First-principles data

compound  symmetry  system  method  work function [eV]
(010) orthorhombic V9Cu surface  Cmmm, no. 65  7.9 Å thick  HSE03  4.56
V2AlC  -  film, in (11-20) orientation,, ≈7-Å-thick layer with the outermost Al substituted by Sn, indices in the ordered crystal's lattice basis  LDA  4.15
YbAu2Si2  -  (100) film, about 11 Å thick, with Pt for the outermost Au  SCAN+rVV10  4.39
Mg2RuIn  P63/mmc  (0001) surface, 4.2 Å film  rMS-RPBEl  3.19